Simulation summary

We ran HSE06 on Pd in an interstitial position (Pdᵢ) in zincblende GaP and found that its minimum Pd–P interatomic distance in charge state +1 is 2.38 angstrom and its minimum Pd–P interatomic distance in charge state 0 is 2.39 angstrom. When Pd in an interstitial position (Pdᵢ) in InAl₃P₄ (P-43m, #215) (an ordered alloy) is calculated with DD-RSH-CAM, the minimum Pd–P interatomic distance in charge state +1 is 2.38 angstrom.